Calculated properties

formula  space group  functional  remark  result  experiment
Li4CoGa2  R-3m, rhombohedral  r2SCAN  -  largest atomic moment 1.42 μB; magnetisation 0.00 T; size of the spin polarisation at Fermi level 0.00 %; lead of parallel spins over the best other order -7 meV per magnetic atom  -
ZnSc3N2  P6_3/mmc, hexagonal  r2SCAN  -  largest atomic moment 0.03 μB; magnetisation 0.02 T; size of the spin polarisation at Fermi level 27 %  -
Mn2PdRhTe2  P-4m2, tetragonal  r2SCAN  -  largest atomic moment 4.23 μB; magnetisation 0.88 T; size of the spin polarisation at Fermi level 66 %; lead of parallel spins over the best other order 52 meV per magnetic atom  -
Ti4VN5  I4/m, tetragonal  r2SCAN  -  largest atomic moment 1.43 μB; magnetisation 0.00 T; size of the spin polarisation at Fermi level 0.00 %; lead of parallel spins over the best other order -70 meV per magnetic atom  -
Ni2(AsO4)F  Pnnm  r2SCAN+U  -  largest atomic moment 1.72 μB; magnetisation 0.00 T; lead of parallel spins over the best other order -9.4 meV per magnetic atom  -
MnCrVO6  P-42_1m, tetragonal  r2SCAN+U  -  largest atomic moment 2.49 μB; magnetisation 0.00 T; lead of parallel spins over the best other order -9 meV per magnetic atom  -
NiPtS2Cl2  R-3m  r2SCAN+rVV10  the magnetic order is undecided  largest atomic moment 1.59 μB; magnetisation 0.19 T; lead of parallel spins over the best other order 0.0 meV per magnetic atom  -
Ba8Pb3Bi4PtO24  R-3, rhombohedral  r2SCAN+rVV10  the magnetic order is undecided  largest atomic moment 0.08 μB; magnetisation 0.01 T; size of the spin polarisation at Fermi level 18 %  -
K5Ni2O4F  P4/ncc  r2SCAN+U  -  largest atomic moment 1.36 μB; magnetisation 0.00 T; lead of parallel spins over the best other order -4 meV per magnetic atom  -
BIG  R3c, rhombohedral  r2SCAN+U  -  largest atomic moment 4.04 μB; magnetisation 0.00 T; lead of parallel spins over the best other order -175 meV per magnetic atom  Bi3Fe5O12 (garnet, Ia-3d): saturation magnetisation = 0.14 T (pulsed laser deposited film)
SrCaMn2Bi2H2  Pmma  HSE06  -  largest atomic moment 4.44 μB; magnetisation 0.00 T  -
Co2MoTe6  P-31m, trigonal  r2SCAN  -  largest atomic moment 0.73 μB; magnetisation 0.00 T; size of the spin polarisation at Fermi level 80 %  -
V2BeC2  P63/mmc  r2SCAN  -  largest atomic moment 0.40 μB; magnetisation 0.00 T; size of the spin polarisation at Fermi level 0.00 %; lead of parallel spins over the best other order -4 meV per magnetic atom  -
Fe2Al3Ti5N10  P3m1, trigonal  r2SCAN  -  largest atomic moment 3.17 μB; magnetisation 0.00 T; size of the spin polarisation at Fermi level 0.00 %; lead of parallel spins over the best other order -219 meV per magnetic atom  -
TiNbVO6  P21  r2SCAN  the magnetic order is undecided  largest atomic moment 1.42 μB; magnetisation 0.24 T; lead of parallel spins over the best other order 1 meV per magnetic atom  -
Li2Ti3Sb3  P63/mcm  r2SCAN  -  largest atomic moment 0.93 μB; magnetisation 0.00 T; size of the spin polarisation at Fermi level 0.00 %; lead of parallel spins over the best other order -17 meV per magnetic atom  -
MnGeO4  Pmn2_1, orthorhombic  HSEsol  -  largest atomic moment 2.52 μB; magnetisation 0.00 T; lead of parallel spins over the best other order -19 meV per magnetic atom  -
FeNbO4  Pbcn  r2SCAN+U  -  largest atomic moment 4.01 μB; lead of parallel spins over the best other order -76 meV per magnetic atom  -
CoPdH2  C2/m, monoclinic  r2SCAN  -  largest atomic moment 1.43 μB; magnetisation 0.00 T; size of the spin polarisation at Fermi level 0.00 %; lead of parallel spins over the best other order -50 meV per magnetic atom  -
MoZn3Ga3  R3, rhombohedral  r2SCAN  the magnetic order is undecided  largest atomic moment 0.06 μB; magnetisation 0.01 T; size of the spin polarisation at Fermi level 16 %; lead of parallel spins over the best other order 0.2 meV per magnetic atom  -
Hf2FeCo  Fm-3m  r2SCAN  -  largest atomic moment 1.26 μB; magnetisation 0.22 T; size of the spin polarisation at Fermi level 49 %; lead of parallel spins over the best other order 42 meV per magnetic atom  -
Ba2YGa  Cmcm  r2SCAN  -  largest atomic moment 0.09 μB; magnetisation 0.00 T; size of the spin polarisation at Fermi level 0.00 %  -
GdTiMoO6  Pna2_1, orthorhombic  r2SCAN+U  the magnetic order is undecided  largest atomic moment 6.87 μB; magnetisation 0.00 T; lead of parallel spins over the best other order -2 meV per magnetic atom  -
Mg15Ni14O32  R32, rhombohedral  r2SCAN+U  -  largest atomic moment 1.66 μB; magnetisation 0.12 T; lead of parallel spins over the best other order -69 meV per magnetic atom  -
Sr2PbO4-type manganese(II) orthogermanate  -  r2SCAN+U  -  largest atomic moment 4.19 μB; magnetisation 0.00 T; lead of parallel spins over the best other order -75 meV per magnetic atom  -
Sc3AgN  Pm-3m  r2SCAN  -  largest atomic moment 0.14 μB; magnetisation 0.16 T; size of the spin polarisation at Fermi level 62 %; lead of parallel spins over the best other order 19 meV per magnetic atom  -
Fe2GeO5  Imm2, orthorhombic  r2SCAN+U  -  largest atomic moment 3.97 μB; magnetisation 0.00 T; lead of parallel spins over the best other order -105 meV per magnetic atom  -
FeNiB2  Pmc2_1, orthorhombic  revTPSS  the magnetic order is undecided  largest atomic moment 0.47 μB; magnetisation 0.00 T; size of the spin polarisation at Fermi level 0.00 %; lead of parallel spins over the best other order -3 meV per magnetic atom  -
La2Mg  I4/mmm, tetragonal  r2SCAN  -  largest atomic moment 0.21 μB; magnetisation 0.09 T; size of the spin polarisation at Fermi level 16 %; lead of parallel spins over the best other order 20 meV per magnetic atom  -
Ni5Al6O14  P-1, triclinic  r2SCAN  the magnetic order is undecided  largest atomic moment 1.64 μB; magnetisation 0.10 T; lead of parallel spins over the best other order -93 meV per magnetic atom  -
Hg2Ni3SbO8  P4_32_12, tetragonal  r2SCAN+U  -  largest atomic moment 1.68 μB; magnetisation 0.00 T; lead of parallel spins over the best other order -1 meV per magnetic atom  -
CuNi3O4  C2/m, monoclinic  r2SCAN+U+rVV10  -  largest atomic moment 1.65 μB; magnetisation 0.00 T; lead of parallel spins over the best other order -108 meV per magnetic atom  -